DFT results

r2SCAN+rVV10 predicts that InMo₂O₄ (space group P1̄, #2) has an incompressibility of 62 GPa.
DFT (r2SCAN) gives Y3Pd4 (space group R-3) an incompressibility of 99 GPa.